| crystal | space group | case | method | remark | result |
|---|---|---|---|---|---|
| water molecule added to amorphous gallium–zinc oxide (Ga:Zn = 1:2), either intact or as two hydroxyl groups | - | at a site beside a void where it rests at charge 0 as two hydroxyls, with O bonded to Ga at 1.86 Å, Ga at 1.88 Å, and O bonded to Zn at 2.01 Å, Zn at 2.06 Å, Zn at 2.07 Å | r²SCAN | a learned potential made the glass; not checked against measurements, and a related check on crystals missed; one site in one model; includes a lasting rearrangement of the glass | relative energy of the two-OH form (intact molecule taken as zero) -0.23 eV |
| wurtzite gallium mononitride | - | P(N)–Be(Ga) complex, lowest-energy configuration for each charge state | HSE | not checked against measurements | lowest principal value of the elastic dipole tensor for q = -1, EF = E_VBM (positive = expansive) 6.1 eV; elastic dipole tensor, middle principal component, q = -1, EF at VBM, positive if the defect expands the lattice 8.5 eV; maximum principal elastic dipole, charge -1, EF − E_VBM = 0 (positive for expansion) 10.9 eV |
| adsorbed SiH(CH3)3 on Ru(0001) with preadsorbed F at 11.8 atoms/nm² | - | cell cross-section 1.02 nm^2 | optB88-vdW//rev-vdW-DF2 | the same calculation in rev-vdW-DF2 missed its lab check on clean surfaces | adsorption energy, with more negative values meaning stronger binding -1.03 eV |
| hexagonal niobium disilicide | P6222, #180 | V_Si–C complex | r2SCAN+rVV10 on rescaled r2SCAN geometries | not checked against measurements | log10 of the vacancy-to-host-atom ratio at which half of the carbon is trapped at 100 °C -25.9; log10 of the vacancy-to-host-atom ratio at which half of the carbon is trapped at 400 °C -14.7; log10 of the vacancy-to-host-atom ratio at which half of the carbon is trapped at 800 °C -9.4 |
| monoclinic hafnium dioxide | - | Nb(Hf)–Ba(Hf) complex, charge 0, spin 1/2, about C1 symmetry, nucleus: Ba with 8 O at 2.41 to 3.27 Å, part of the defect, 4.42 Å from the atom with the most spin | PBEsol on HSE06 geometries | this charge is never the stable one | e²qQ/h of ¹³⁷Ba -113 MHz; Voronoi spin population of the atom 0.027 electrons |
| clean GaAs(110) surface | - | surface As atom (bonded to 2 Ga and As; 1.0 Å above the adsorbate-free surface's top heavy atom) beside reacted N2O (split into N2 (with no bond to the surface) and O (on Ga)), adsorption density 0.74 nm⁻² | PBEsol ΔSCF on r2SCAN+rVV10 geometries | its lab check passed, but had no case like this; its calibration, in a metal, may not carry over; other products may be lower | As 3d5/2 binding energy (referenced to the vacuum level of the adsorbate-free surface, calibrated to one measured line) 45.70 eV |
| amorphous indium zinc oxide with an atomic In:Zn ratio of 1:3 | - | Zn atom (neighbours O at 1.93, 1.97, 2.06 and 2.09 Å; nearest metal Zn at 3.01 Å; 2.94 Å from the defect) at an O vacancy (charge +2; the missing O was bonded to 4 Zn; nearest metals Zn at 1.5 Å, Zn at 1.9 Å, Zn at 2.8 Å, Zn at 2.9 Å and Zn at 3.0 Å) | HSE06 ΔSCF on r2SCAN geometries | not checked against measurements; a learned potential made the glass; includes a lasting rearrangement of the glass; without the cell's charged background, about 0.2 eV higher per unit of positive charge | Zn 2p BE shift vs. mean Zn BE of the defect-free film 0.18 eV |
| cubic copper | Fm-3m, #225 | B atom adsorption on the (100) surface, B adsorbed at the step of unreconstructed (9 -1 1) (step line along [011], 11.4 Å terraces), one per 7.6 Å of step, bonded to 2 Cu of the step foot and 2 Cu of the terrace | GGA-PBEsol | not checked against measurements | energy relative to the most stable terrace site -0.04 eV |
| 2H-aluminium nitride | - | Zr(Al)–C(N) complex, charge +1, spin 1/2, about C3v symmetry, nucleus: Zr with 3 N at 2.04 Å and 1 C at 2.10 Å, part of the defect, 2.1 Å from the atom with the most spin | HSE | - | CQ(⁹¹Zr) -44.9 MHz; η 0.00; Voronoi spin population of the atom 0.138 electrons; s-orbital spin population in the atom's PAW sphere 0.045 electrons; p-projected spin magnetization within the atom's PAW sphere 0.013 electrons; d-projected spin magnetization within the atom's PAW sphere 0.088 electrons |
| rock-salt magnesium monoxide | - | v(Mg)–Ti(Mg) complex, -1 charge state, S = 1/2, symmetry close to Cs | PBEsol on HSE06 geometries | - | total spin population on the Mg atoms 0.03 electrons; total spin population on the O atoms 0.12 electrons; total spin population on the Ti atoms 0.85 electrons |
| Ga3AlP4 | P-43m | Re on Ga's site, an ordered alloy, with the pure elements as reservoirs | rev-vdW-DF2 with HSE06 band edges | not checked against measurements | formation energy with the Fermi level at midgap 2.76 eV; lowest-formation-energy charge state at midgap 0.00 e |
| one S atom on free-standing monolayer 1H-WS2 with one S vacancy in the upper face | - | - | rev-vdW-DF2 on r2SCAN+rVV10 geometries | r2SCAN+rVV10 missed the one such barrier measured; bonds of the sheet break open; the guest pulls one of the sheet's atoms from its place; changing places with one of the sheet's atoms may be far easier; partly strain, at r2SCAN+rVV10's lattice constant | energy of the membrane-crossing transition state relative to the separated atom and sheet 0.97 eV; ETS for crossing the sheet vs an adatom on the pristine sheet 2.95 eV |
| BN | F-43m | C on B's site, net spin 1 μB at charge 0 and 0 μB at charge -1 | HISS + one-dimensional multiphonon theory with HSE06 coupling | one charge is never the lowest (negative U); from an extrapolated curve; other routes probably dominate; such values missed their lab check badly, and real capture can be far faster | hole capture cross section by direct multiphonon emission at 300 K for the defect in charge state -1 1.9e-17 cm² |
| amorphous In-Ga-Zn oxide (In:Ga:Zn = 2:1:3) | - | O atom (bonded to 2 In and 1 Ga at 1.89 to 2.19 Å), defect-free, quenched sample 6 | LAK on r2SCAN geometries | such values missed their lab check; a learned potential made the glass | ¹⁷O NMR quadrupolar coupling parameter C_Q 5.15 MHz |
| amorphous In-Ga-Zn oxide (In:Ga:Zn = 4:2:3) | - | Ga atom (bonded to 5 O; 3.57 Å from the defect) at an O vacancy (charge 0; the missing O was bonded to 1 In, 1 Ga and 1 Zn; nearest metals Ga at 1.7 Å, Zn at 1.9 Å, In at 2.4 Å, Zn at 3.0 Å and Zn at 3.5 Å) | LAK on r2SCAN geometries | such values missed their lab check; a learned potential made the glass | C_Q(⁷¹Ga) 18.9 MHz |
| ScF3(100) (5-fold-coordinated site) | - | reaction Sc(C2H5)3* → Sc vacancy + Sc(C2H5)3(g) at a top Sc atom (originally bonded to 5 F), 1.62 nm^2 surface supercell | r2SCAN+rVV10 | not checked against measurements; includes a rearrangement of the surface; the vacancy's form may be peculiar to r2SCAN+rVV10 | etch product desorption energy 4.86 eV |